First-principles data

crystal & symmetry & system & theory & theoretical band gap E$_{g}$ [eV] & measured \\
\hline
trigonal titanium dioxide & P3$_{2}$21, No. 154 & +1.6% biaxial strain in the (0001) plane & GGA-PBEsol & 3.30 & unstrained TiO2 (anatase, I41/amd): band gap 3.2 eV (bulk) \\
cubic ordered Sc$_{0.75}$In$_{0.25}$N & Pm$\bar{3}$m, No. 221 & - & GGA-PBEsol & 0.36 & - \\
orthorhombic Ge$_{2}$CO$_{6}$ & C222, No. 21 & - & PBE0@PBE & 6.26 & - \\
Ge3Si & P-4m2 & -2% biaxial strain in the (100) plane & HSEsol & 0.69 & - \\
tetragonal ordered Hf$_{0.75}$Zr$_{0.25}$O$_{2}$ & P$\bar{4}$m2, No. 115 & -1% biaxial strain in the (100) plane & HSE06@PBE & 6.38 & - \\
Cd8S5Se3 & Pm & +0.5% uniaxial strain along [001] & HSE06@PBE & 1.76 & - \\
ScAlN2 & R3m & - & GW (G0W0 from PBE) & 4.11 & - \\
trigonal ordered Mg$_{0.5}$Zn$_{0.5}$O & P3m1, No. 156 & +4.5% shear strain between [1-100] and [11-20] & GW (G0W0 from PBE) & 3.32 & Mg0.5Zn0.5O (alloy): band gap 4.5 eV (film, metastable solid solution) \\
trigonal ordered Hg$_{0.25}$Zn$_{0.75}$S & P3m1, No. 156 & - & PBE+D3(BJ) & 0.83 & - \\
wurtzite AlN & P63mc & -0.8% uniaxial strain along [0001] & GW (G0W0 from PBE) & 5.55 & unstrained AlN (2H, P63mc): band gap 6.2 eV (direct) \\
GeSiO4 & P-421m & +2% biaxial strain in the (001) plane, other dimensions held & GGA-PBEsol & 2.56 & - \\
rhombohedral rubidium lithium niobium oxide RbLiNb$_{2}$O$_{6}$ & R32, No. 155 & on the lattice of KLiNb2O6 & GGA-PBE & 1.82 & - \\
cubic calcium hydride fluoride & F$\bar{4}$3m, No. 216 & on the lattice of CdHF & GW (G0W0 from PBE) & 8.04 & - \\
TiMo3N4 & P2/m & -1.6% biaxial strain in the (100) plane & GGA-PBEsol & 0.00 & - \\
W2Mo2S5Se3 & Cm & - & PBE+D3(BJ) & 0.82 & - \\
trigonal zirconium molybdate & P$\bar{3}$m1, No. 164 & - & GGA-PBEsol & 2.81 & - \\